According to r2SCAN+rVV10, monoclinic SrGeS₃(111̄) (No. 12) (outermost layer S, subsurface S and GeS) has an outward displacement of the outermost S atoms relative to the slab centre of 0.02 angstrom. According to r2SCAN meta-GGA, rhombohedral Sc₂HfN₂(0001) (No. 166) (outermost layer Sc, subsurface N) has an outward displacement of the outermost Sc atoms relative to the slab centre of -0.02 angstrom. According to r2SCAN+rVV10, vacancy-ordered double perovskite Cs₂PtCl₆(111) (No. 225) (outermost layer Cs, subsurface 3 Cl) has an outward displacement of the outermost Cs atoms relative to the slab centre of -0.05 angstrom. According to r2SCAN meta-GGA, orthorhombic La₃Ni₄Ge₄(107) (No. 71) (outermost layer Ni, subsurface Ni and 2 Ge) has an outward displacement of the outermost Ni atoms relative to the slab centre of -0.44 angstrom. According to r2SCAN+U, CaMn₂O₄ marokite(010) (outermost layer half a plane of O, subsurface O) has an outward displacement of the outermost O atoms relative to the slab centre of -0.40 angstrom. At the r2SCAN meta-GGA level, AlB2-type MnB₂(101̄0) (No. 191) (outermost layer half a plane of Mn, subsurface B) shows an outward displacement of the outermost Mn atoms relative to the slab centre of -0.24 angstrom. At the r2SCAN meta-GGA level, tetragonal SrPd₂Al₉(110) (No. 141) (outermost layer half a plane of SrAl, subsurface 2 Al) shows an outward displacement of the outermost Sr atoms relative to the slab centre of -0.12 angstrom and an outward displacement of the outermost Al atoms relative to the slab centre of -0.26 angstrom. According to r2SCAN meta-GGA, cubic DyPtSb(100) (No. 216) (outermost layer half a plane of Pt, subsurface DySb) has an outward displacement of the outermost Pt atoms relative to the slab centre of -0.56 angstrom.